DFT results

formula & symmetry & case & theory & remark & result \\
\hline
Zr$_6$C & P$\bar{3}$1m & - & PBEsol & - & N(E) within ~0.2 eV of E$_F$ 0.962 states/eV per atom; G$_{Hill}$ 47.85 GPa; Young's modulus E in the Hill approximation 124.9 GPa; C$_{11}$ 177.9 GPa; C$_{12}$ 69.62 GPa; C$_{13}$ 73.48 GPa \\
FePtNi$_2$Si$_5$ & Imm2 & - & N12 & doubtful & maximum site-projected spin moment 0.169 μ_B \\
CoSeS & Pmn2$_1$ & FM state & PBEsol & - & volume per atom 15.1 Å³/atom \\
C$_{16}$H$_6$Cl$_2$N$_4$ & P2$_1$/c & 3 GPa & r²SCAN+D3(BJ) & - & m$_h$* (harmonic average over directions) 2.011 m_e \\
CuInW2O8 & C2/c & - & PBEsol & - & formation energy from the elements -1.85 eV atom⁻¹ \\
Zn3SnO & Pm-3m & - & r2SCAN & - & volume per atom 15.7 Å³/atom \\
Ti$_2$AgAl$_3$ & P6$_3$/mmc & - & PET-OMat-S (machine-learned potential) & - & volume per atom 16.5 Å³/atom \\
Fr3HF2 & P-3m1 & - & PET-MAD-S 1.6+D3(BJ) (machine-learned potential) & - & volume per atom 30.0 Å³/atom \\
calcium thioaluminate & I422 & +0.8% [100] uniaxial strain & r2SCAN & - & volume per atom 22.1 Å³/atom \\
tetrafluorosilane & C2/c & in the GeF$_4$ lattice & HSE06+D3 & - & calculated band gap E$_g$ 10.25 eV \\
La$_2$AgP$_2$O & C2/m & - & SevenNet-0 (machine-learned potential) & - & bulk modulus B$_0$ 79 GPa \\
LaIr$_2$GeSi & I4mm & - & rMS-RPBEl & - & volume per atom 17.9 Å³/atom \\
Cr$_8$N & P4$_2$/mnm & - & PBEsol & - & bulk modulus B$_0$ 283 GPa \\
Ru$_6$Al$_4$SiGe & C2/m & +1% [100] uniaxial strain & TM & - & calculated band gap E$_g$ 0.00 eV \\
Fe$_2$PtCu$_2$Ni$_2$ & C2/m & - & r2SCAN & - & calculated band gap E$_g$ 0.00 eV \\
Ni$_8$In & I4/mmm & AFM, alternating (001) planes & MS-B86bl & - & net magnetization 0.00 μ_B/atom \\